First-principles data

| Crystal | Symmetry | System | Theory | Remark | Result |
|---|---|---|---|---|---|
| Pb5SnSe6 | P-3m1 | +3% biaxial strain in the (11-20) plane | DFT-r2SCAN | - | cell volume per atom 30.3 Å³/atom |
| ZrMnO4 | P2_1/c | under 3 GPa pressure | DFT-PBEsol | - | magnetic moment 0.00 μB per atom |
| BaAg2SnSe4 | P-42c | - | MS1 | doubtful: it includes the strain energy of another functional's geometry | ΔEf -0.62 eV atom⁻¹ |
| CO2-III | Cmce | - | r2SCAN+D3(BJ) | - | direction-averaged hole mass mh (harmonic mean) 2.820 m0 |